C4 Ca3 Co1 (space group No. 12)
functional: r²SCAN
N(E_F): 0.17 per eV per atom

Cu2 Na2 Te4 U1 (space group No. 12)
functional: r2SCAN+rVV10
N(E_F): 0.26 per eV per atom